{"compound": "(100)-oriented ordered ZnS0.2Se0.4Te0.4 surface", "space_group": "I-4m2", "system": "8.2-Å-thick slab", "method": "DFT-HSE06", "surface energy per unit area [J m-2]": 0.30}
{"compound": "(100)-oriented LuPb2 surface", "space_group": "I4/mmm", "system": "9.6-Å-thick slab", "method": "DFT-PBEsol", "surface energy per unit area [J m-2]": 0.87}